Simulation summary

Compound & Space group & Theory & Remark & HfTi$_3$O$_8$–ZrTi$_3$O$_8$ mixing energy (Immm endmembers as reference) [meV per atom] \\
\hline
orthorhombic HfO$_{16}$Ti$_6$Zr & Pmmm, No. 47 & TPSS & doubtful: the cell and its end members may not have kept one structure & 0.130 \\